First-principles data

When a neutral tellurium-site vacancy in rhombohedral Sr2MgCdSb2Te (No. 160) (Te-rich) is calculated with r2SCAN+rVV10, the formation enthalpy is 4.62 eV.
When a neutral Sn vacancy in MgSnI4 (P2/m) (Sn-rich) is calculated with DFT (r2SCAN), the formation enthalpy is 1.96 eV.
We ran DFT (r2SCAN) on a neutral oxygen-site vacancy in rhombohedral Ni7Ti9O24 (No. 146) (O-rich) and found that its formation enthalpy is 5.16 eV.
We ran r2SCAN+rVV10 on a neutral Te vacancy in BaAc2Te4 (I-42d) (Te-rich) and found that its formation enthalpy is 4.11 eV.
We ran DFT (r2SCAN) on a neutral sulfur-site vacancy in monoclinic SrMgHf2S6 (No. 12) (S-rich) and found that its formation enthalpy is 4.49 eV.
When a neutral zirconium-site vacancy in tetragonal Zr6Co5Bi6 (No. 115) (Zr-rich) is calculated with DFT (r2SCAN), the formation enthalpy is 0.63 eV.
We ran DFT (r2SCAN) on a neutral V vacancy in Ba3V6O17(O2) (P1) (V-rich) and found that its formation enthalpy is 9.27 eV.
When a neutral nitrogen-site vacancy in monoclinic Ti8TaW11N20 (No. 6) (N-rich) is calculated with DFT (r2SCAN), the formation enthalpy is 2.51 eV.
We ran DFT (r2SCAN) on a neutral N vacancy in Ti4CN3 (Pm-3m) (N-rich) and found that its formation enthalpy is 3.11 eV.
When a neutral Se vacancy in Sr2La2SiTe2Se (R-3m) (Se-rich) is calculated with r2SCAN+rVV10, the formation enthalpy is 4.87 eV.
We ran DFT (r2SCAN) on a neutral Ca vacancy in CaRh2Si2 (I4/mmm) (Ca-rich) and found that its formation enthalpy is 3.57 eV.
We ran r2SCAN+rVV10 on a neutral bismuth-site vacancy in rhombohedral NaBiSe2 (No. 166) (Bi-rich) and found that its formation enthalpy is 3.79 eV.